DFT results

[r2SCAN+rVV10] 3/4-ML F-covered GaN(0001) (ML = one F per top Ga) after uptake of 5.7 HF per nm², removal of one surface atom as GaF3(g), in-plane supercell area: 1.05 nm2 (remark: not checked against measurements; a rebuilt layer, which a real surface needn't reach; an upper bound; the polar slab has an unscreened field): energy cost of removal at the easiest site found, with any ligands abstracted from the surface = 4.37 eV
[RPBE//r2SCAN+rVV10] Ge(111), with one H on each top Ge atom, after adsorbing 1.6 HF per nm², removal of one surface atom as GeF2(g), 1.25 nm² cell (remark: not checked against measurements; a rebuilt layer, which a real surface needn't reach; an upper bound): energy cost of removal at the easiest site found, with any ligands abstracted from the surface = 1.57 eV
[HSE06//r2SCAN+rVV10] silicon (100)-(2×1) with a single bromine on each dimer atom, after 3.4 Br per nm² are replaced by fluorine, removal of one surface atom as SiF(g), in-plane supercell area: 1.18 nm2 (remark: not checked against measurements; an upper bound): energy cost of removal at the easiest site found, with any ligands abstracted from the surface = 5.99 eV
[r2SCAN+rVV10] fluorinated β-Ga2O3 (010) surface in reconstructed form, terminal and bridging F present, with 0.7 O per nm² replaced by 2 F each, removal of one surface atom as GaF3(g), in-plane supercell area: 1.37 nm2 (remark: not checked against measurements; a rebuilt layer, which a real surface needn't reach; an upper bound): energy cost of removal at the easiest site found, with any ligands abstracted from the surface = 4.44 eV
[RPBE//r2SCAN+rVV10] rearranged form of fluorinated hexagonal La2O3(0001), with F, after adsorbing 6.7 HF per nm², removal of one surface atom as H2O(g), 1.20 nm² cell (remark: not checked against measurements; a rebuilt layer, which a real surface needn't reach; an upper bound): energy cost of removal at the easiest site found, with any ligands abstracted from the surface = 0.52 eV
[rev-vdW-DF2//r2SCAN+rVV10] initially bare Rh(100), after adsorbing 27.9 F per nm², removal of one surface atom as RhF3(g), 1.15 nm² cell (remark: not checked against measurements; a rebuilt layer, which a real surface needn't reach; an upper bound; its electronic state is in doubt; r2SCAN+rVV10's magnetism here may be an artefact): energy cost of removal at the easiest site found, with any ligands abstracted from the surface = 4.23 eV
[rev-vdW-DF2//r2SCAN+rVV10] Pd(111) slab, initially bare, with Cl surface coverage of 5.1 atoms per square nanometre, removal of one surface atom as PdCl2(g), in-plane supercell area: 0.79 nm2 (remark: not checked against measurements; an upper bound; its electronic state is in doubt; r2SCAN+rVV10's magnetism here may be an artefact): energy cost of removal at the easiest site found, with any ligands abstracted from the surface = 5.26 eV
[r2SCAN+rVV10] O-covered ZrN(100) at a coverage of 14.3 O atoms/nm², starting from the clean surface, removal of one surface atom as Zr(g), in-plane supercell area: 0.84 nm2 (remark: not checked against measurements; a rebuilt layer, which a real surface needn't reach; an upper bound; the slab may be too thin): energy cost of removal at the easiest site found, with any ligands abstracted from the surface = 12.30 eV
[r2SCAN+rVV10] restructured a-SiO2 with F after adsorption of 4.1 HF molecules per nm², removal of one surface atom as SiF4(g), in-plane supercell area: 1.45 nm2 (remark: not checked against measurements; a rebuilt layer, which a real surface needn't reach; an upper bound; one patch of a glass that a learned potential made): energy cost of removal at the easiest site found, with any ligands abstracted from the surface = 1.88 eV
[r2SCAN+rVV10] initially bare AlN(10-10), after adsorbing 9.7 HCl per nm², removal of one surface atom as AlCl3(g), 0.93 nm² cell (remark: not checked against measurements; a rebuilt layer, which a real surface needn't reach; an upper bound): energy cost of removal at the easiest site found, with any ligands abstracted from the surface = 0.85 eV
[RPBE//r2SCAN+rVV10] Ta(110) slab, initially bare, with O surface coverage of 4.3 atoms per square nanometre, removal of one surface atom as Ta(g), in-plane supercell area: 0.92 nm2 (remark: not checked against measurements; an upper bound): energy cost of removal at the easiest site found, with any ligands abstracted from the surface = 8.30 eV
[rev-vdW-DF2//r2SCAN+rVV10] initially bare HfN(100), after adsorbing 14.7 F per nm², removal of one surface atom as NF3(g), 0.81 nm² cell (remark: not checked against measurements; a rebuilt layer, which a real surface needn't reach; an upper bound; r2SCAN+rVV10's magnetism here may be an artefact): energy cost of removal at the easiest site found, with any ligands abstracted from the surface = 13.25 eV